Simulation summary

Crystal & Space group & Case & Method & Remark & Result \\
\hline
Mg9In2Sn & P4/mmm & - & r2SCAN & - & unit cell dimension a 4.489 Å; lattice constant c 13.23 Å \\
ordered MgSe0.5Te0.5 & R-3m & - & LDA & - & bulk modulus B 60 GPa \\
Mg3AgIn & Pm-3m & neutral V_Ag, 30-atom cell, chemical potentials of the pure elements & r2SCAN & - & formation energy E_f 0.71 eV \\
lithium niobite (LiNbO2) & R3m & (11-20) face, film 10.1 angstroms in thickness & PBEsol & - & electron affinity χ 2.80 eV \\
Rh5Pt2 & I4/mmm & - & PBEsol & - & electronic DOS in a window of about ±0.4 eV centered on the Fermi energy 1.425 states/eV per atom \\
WCr4Al & F-43m & neutral He_i, 24-atom supercell & SCAN+rVV10 & - & electronic DOS in a window of about ±0.4 eV centered on the Fermi energy 0.630 states/eV per atom \\
Fr3RbCuAg3 & Fmmm & - & BEEF-vdW & doubtful: it includes the strain energy of another functional's geometry & ΔEf 0.08 eV atom⁻¹ \\
Nb2Ir2In(101) surface & P4/mbm & film 9.6 angstroms in thickness & r2SCAN & - & mean NN distance 2.645 Å; slab thickness between the outermost nuclei 8.698 Å; closest atom–atom distance 2.455 Å \\
V4N3(100) surface & I4/mmm & film 4.0 angstroms in thickness & HSE06 & - & electronic DOS in a window of about ±0.2 eV centered on the Fermi energy 0.274 states/eV per atom \\
TiCoNiCu(110) surface & P4mm & film 4.2 angstroms in thickness & mBEEF & - & electronic DOS in a window of about ±0.2 eV centered on the Fermi energy 0.662 states/eV per atom; degree of spin polarisation around EF -19.26 % \\
YPt4GaAl2 & R-3m & neutral Al_Ga, 32-atom cell, chemical potentials of the pure elements & TM & doubtful: it includes the strain energy of another functional's geometry & formation energy E_f -0.75 eV \\
LiTaO2(11-20) surface & P63/mmc & film 4.3 angstroms in thickness & HSE06 & - & ionization potential 3.23 eV \\